First-principles data

When the (4 3 -1)-oriented surface of molybdenum (Im-3m, no. 229) (unreconstructed, vicinal to (110)) is calculated with LDA on rescaled PBEsol geometries (remark: not checked against measurements), the E_vac − EF is 4.61 eV.